Calculated properties

Calculations on Ge2NbMo2Te5 (space group I-42m) with r2SCAN+rVV10 yield a volume of 21.6 Å³/atom.
With r²SCAN, we obtain for CaAu3Si (space group P4/nmm) a density ρ of 10.74 g cm⁻³, an E_hull (compound itself excluded from the hull) of 5 meV/atom, an energy of cohesion of 3.96 eV atom⁻¹ and a DOS(E_F) of 0.41 per eV per atom.